Computed values

Task: estimate the DFT (PBEsol) result for Au<sub>3</sub>Y<sub>4</sub>Zn (P4/mmm, No. 123) (-1% equibiaxial strain in (001)).
Answer: D(E) averaged from about 0.2 eV below to about 0.2 eV above E<sub>F</sub> 0.670 states/eV per atom, strain energy 1.673 meV/atom and average in-plane stress (tensile positive) -1.216 GPa

Task: estimate the hybrid DFT (HSE06) result for AcFeH<sub>6</sub>Li (P3m1, No. 156).
Answer: calculated minimum direct band gap 2.822 eV

Q: What does hybrid DFT (HSE06) give for Mg4Pd3In (P4/mmm) (+2.4% uniaxial strain along [001])?
A: The calculated electronic band gap is 0.00 eV.

Q: What does r2SCAN+D3(BJ) give for Cl<sub>8</sub>Ge<sub>3</sub> (F-43c, No. 219) (under an applied pressure of 2 GPa)?
A: The hole eff. mass (directional harmonic avg.) is 4.092 mₑ.